crystal, symmetry, case, method, lattice thermal conductivity κL [W/(m·K)], lattice thermal conductivity κ_pure of isotopically pure material [W/(m·K)], phonon thermal conductivity κph in grains of size 100 nm [W/(m·K)], lattice component of thermal diffusivity [mm²/s], CV/V [MJ/(m³ K)], heat-capacity-weighted phonon–phonon linewidth in per cent of frequency
BeCdSn2P4, I-4, calculated at 300 K, r²SCAN, 18, 19, 5.5, 11, 1.60, 0.53